Calculated properties

We ran r2SCAN+rVV10 with HSE06 band edges on O on Sb's site in HgGa4Sb4Te in R3m (site 3a at 0 0 0.05, in the growth that favours it most) (remark: further charges may be stable) and found that its defect formation energy E^f for a mid-gap Fermi level is 2.35 eV. We ran r2SCAN with HSE06 band edges on H_{i} in Sr3CaO4 in No. 65 (in the growth that favours it most) and found that its defect formation energy E^f for a mid-gap Fermi level is 1.06 eV.